crystal, space group, method, DD-r2SCANH minimum direct gap minus fundamental gap [eV]
Na₂ZnSnSe₄ (sodium zinc tin selenide), "I-42m, no. 121", DD-r2SCANH with spin-orbit coupling, 0.16